First-principles data

## Ni4TiMg3(110) surface (No. 123), 6.3 Å film
DFT (r2SCAN) results
nearest-neighbor distance averaged over all atoms: 2.506 angstrom
vertical distance between the film's topmost and bottommost nuclei: 4.466 angstrom
minimum atomic pair distance r_min: 2.353 angstrom

## IrRh8 (I4/mmm), (001) surface, 7.6 Å film
DFT (LDA) results
near-Fermi-level density of states (DOS, window half-width ≈ 0.2 eV): 1.895 states/eV per atom

## Al6Ca4O13 (No. 217), Sb at the Ca position (Sb_Ca), 1 in 8
hybrid DFT (HSE06) results
total spin magnetic moment of the cell: 1 μB

## InGa2Al2P5 (Cm), (010) surface, 5.9 Å film
DFT (r2SCAN) results
EA: 4.9 eV

## BiPbK (No. 186)
BEEF-vdW results
calculated energy gap: 0.2 eV

## Sn2CuAu(10-10) surface (No. 164), 7.3 Å film
PET-OMAD-S (machine-learned potential) results
surface energy σ: 0.7 J/m2

## Cu3Mg3Ca(0001) surface (No. 176), 8.4 Å film
DFT-PBEsol results
WF: 3.5 eV

## HgAg2GeS2Se2(110) surface (No. 42), 5.8 Å film
DFT-PBEsol results
calculated lowest direct bandgap: 1.247 eV